Computed values

We ran DFT-LDA on a neutral Te monovacancy (next to 3 Ge and 3 Sb) in trigonal AsGe₂SbTe₅ (space group #156) (36-atom cell, from the pure elements) (remark: doubtful: it includes the strain energy of another functional's geometry) and found that its formation enthalpy is 2.26 eV.
When neutral Ge on the Si site (site 5 of 5) in monoclinic ordered Ge₀.₅Si₂.₅N₄ (space group #6) (28-atom cell, from the pure elements) is calculated with optB88-vdW (remark: doubtful: it includes the strain energy of another functional's geometry), the formation enthalpy is 2.96 eV.
We ran GGA-PBEsol on a neutral Pd interstitial in PdCd3 (space group Pm-3m) (32-atom cell, Pd-rich) (remark: doubtful) and found that its formation enthalpy is 1.65 eV.
When a neutral Al monovacancy in tetragonal AlAs₂In₂Sb (space group #119) (under -3% of biaxial strain in the (001) plane (on the ordered crystal's own axes), 30-atom cell, from the pure elements) is calculated with GGA-PBE (remark: doubtful), the formation enthalpy is 2.89 eV.